- B_i at the Σ5(310)[001] STGB in L1_2 Al3Sc, 1.89 solute atoms per nm²: r2SCAN smallest distance between an boron atom and any aluminum atom 2.05 angstrom, smallest distance between an boron atom and any scandium atom 2.29 angstrom, solute-induced expansion normal to the boundary (relative to the clean boundary) 0.05 angstrom
- Al in Fm-3m, No. 225, Ti-B pair (Ti on Al's site and interstitial B), 108-site supercell, 2.18 Å apart, sharing 4 host neighbours, B beside 5 Al: r2SCAN closest B-Al contact 2.05 angstrom
- interstitial B at the Σ7 (321)[-111] symmetric tilt grain boundary in CsCl-type RuAl, 1.0 solute atoms per nm²: r2SCAN smallest distance between an boron atom and any aluminum atom 2.14 angstrom, smallest distance between an boron atom and any ruthenium atom 2.14 angstrom, Bader charge on the boron solute -0.90 e, solute-induced expansion normal to the boundary (relative to the clean boundary) 0.08 angstrom
- TiAl in P4/mmm, interstitial B, most stable site, B next to 2 Al and 4 Ti: r2SCAN (remark: run without spin, though r2SCAN would give the crystal moments) closest B-Al contact 2.08 angstrom, closest B-Ti contact 2.11 angstrom, B offset from the nearest ideal Ti position 1.99 angstrom